ωB97M-V/SMD//B3LYP-D4 with no outer waters gives [Ru(C3H2O4)3]3- in aqueous media (octahedral, doublet, ligand bound by 6 carboxyl O; ligand, in any protonation state: malonate) a smallest Ru–O_carboxyl WBI of 0.38 and a highest Wiberg bond index for coordination of the ligand's carboxyl oxygen to ruthenium of 0.42.